DFT results

Calculations on the reaction SiH3N(CH3)2* → N(CH3)2* + SiH3* on Si-terminated CoSi2(111) precovered with 3.4 acac per nm² (1.49 nm² cell, acac: acetylacetonate) with optB88-vdW//rev-vdW-DF2 (remark: the same calculation in rev-vdW-DF2 missed its lab check on clean surfaces' barriers; the layer has a lower arrangement that the search missed; the surface itself rearranges; counts from the reactant's rearranged layer; the top may be too high, as its layer is in a higher form than the reactant's) yield an energy of the transition state relative to the gas-phase reactant of 1.23 eV.
With optB88-vdW on rev-vdW-DF2 geometries, we obtain for an ordered monolayer of the carboxylic acid C9H18O2 (R-COOH → RCOO* + H*, R = octyl, H* on a surface anion) on bare AlN(10-10) surface (2-molecule cell, 4.32 molecules/nm²) (remark: this kind of calculation missed its lab check; such changes were mostly too negative) a change in work function on coating (the step in the vacuum level, with no band bending) of -0.53 eV.
With RPBE on rescaled PBEsol geometries, we obtain for triangular 6-atom Co islands on the (0001) surface of Co (P63/mmc) (unreconstructed, one layer high on the crystal's own sites, 6×6 cell, one bounded by A steps (square microfacets) and one by B steps (triangular microfacets)) (remark: not checked against measurements; includes the corners and the periodic images) an energy of the A-step island minus the B-step island's of 249 meV and an energy of the A-step island minus the B-step island's (per atomic spacing of perimeter) of 24.0 meV.
Calculations on the reaction MoBr2* → MoBr* + Br* on Si-terminated tetragonal MoSi2(112) precovered with 12.1 O per nm² (1.24 nm² cell) with harmonic transition-state theory on RPBE//rev-vdW-DF2 (remark: the surface itself rearranges; the layer rearranges into a higher form than its reference, and a lower one may exist; the layer has a lower arrangement that the search missed; the saddle has no imaginary mode on a rigid slab; may include a further rebuilding of the surface) yield a log10 of the backward rate constant in s⁻¹ (300 °C, per site at unit coverages) of -2.2.
With HSE06 ΔSCF on r2SCAN+rVV10 geometries, we obtain for a surface O atom (bonded to H and Si, and to Y of the adsorbate; donating an H bond to O; 0.1 Å below the adsorbate-free surface's top heavy atom) beside the adsorbed product of the step O-Y(C5H5)2* + O3 → O-Y(C5H5)(C5H5O3)* (earlier: YCp3 binds at O-H and loses Cp as CpH) on hydroxylated α-cristobalite SiO2(101) (single silanols, 4.9 OH/nm²) (adsorbate coverage of 0.61 per nm²) (remark: its lab check passed, but had no case like this; the product may have lower forms) a core-level O 1s binding energy (from the vacuum level of the adsorbate-free surface, calibrated to one measured line) of 539.18 eV and a core-level O 1s binding-energy shift (relative to the substrate's own line) of 1.23 eV.
Calculations on the first transition state in the aqueous cleavage of the Si-N bond of Si(NHSiH3)(OH)2-NHSiH3 (a cluster model of silicon nitride) by two HF (3 further explicit waters, etchant at 1 mol/L, its parts already together, associative path; at this point: Si-F forms) with ωB97M-V/SMD//B3LYP-D4 yield a Si-N Wiberg bond order (bond to the leaving group) of 0.81, an intrinsic atomic orbital charge on the central Si of 1.85 e, an intrinsic atomic orbital charge on the leaving N of -1.18 e and a Si-F Wiberg bond order (forming bond) of 0.18.
With PBEsol ΔSCF on r2SCAN+rVV10 geometries, we obtain for a Si atom (in SiH3; bonded to 3 H, and to O of the surface) of the adsorbed product of the step O-H* + SiH3(NiPr2) → O-SiH3* + HNiPr2 on hydroxylated hexagonal La2O3(0001), with 10.0 OH per nm² (coverage 0.83 per nm²) (remark: its lab check passed, but had no case like this; one of several forms of this termination; the surface is metastable, as it has a lower form; the product may have lower forms; a little less sure, as it converged slowly) a core-level Si 2p3/2 binding energy (from the vacuum level of the adsorbate-free surface, calibrated to one measured line) of 105.02 eV.
Calculations on the removal of one surface atom as Au(g) on initially bare Au(111), after adsorbing 1.1 O per nm² (0.87 nm² cell) with rev-vdW-DF2//r2SCAN+rVV10 (remark: not checked against measurements; an upper bound) yield a removal energy (at the easiest site found, with any ligands taken from the surface) of 4.21 eV.
Calculations on diffusion of carbon along the Σ5 (210)[001] symmetrical tilt grain boundary in body-centered cubic tungsten with PBEsol (remark: the same calculation in r2SCAN missed its lab check; may depend on the cell's width) yield a migration barrier of the interstitial C (along [001]) of 1.13 eV.
Calculations on HCHO* → CH2* + O* on acac-precovered Mo(110) (2.3 acac/nm²) (1.75 nm² cell, acac: acetylacetonate) with rev-vdW-DF2 (remark: this method missed its lab check on clean surfaces' barriers; the layer rearranges into a lower form than its reference; the layer has a lower arrangement that the search missed) yield a reverse activation barrier from the separately adsorbed products of 2.18 eV.
Calculations on a V_O–F complex near the interface of SiO2 with Si(001), model 3 (located in Si, interface 1 at a distance of 0.3 Å) with HSE06 (remark: one site in one model; a metastable level; this method missed its lab check) yield a transition level above valence band of Si (+1/0) of 1.01 eV and a transition level above valence band of Si (0/-1) of 0.91 eV.
With r2SCAN, we obtain for In-site-doped InAs (F-43m) with 5.6×10²⁰ Mn atoms per cm³ (3.12% of that sublattice) (periodic dopant array, charge state q = 0, cell fixed to the undoped r2SCAN+rVV10 lattice, no SOC) (remark: not checked against measurements) a Fermi level below the valence band edge of 0.121 eV and a Fermi level below the conduction band edge of 0.294 eV.